Formula & Symmetry & System & Theory & Result \\
\hline
CsLi2TlCl4 & P-4m2 & - & r²SCAN+rVV10 & density 4.03 g/cm³; energy above competing phases 39 meV/atom; cohesive energy 3.37 eV/atom \\
AgScTe2 & R-3m & temperature: 600, bands: hse06, carriers: electrons, doping: 19 & phonons at Γ and the response to a field (r²SCAN+rVV10) & static permittivity, as AMSET was given it 28.2; polar phonon's effective energy 19 meV \\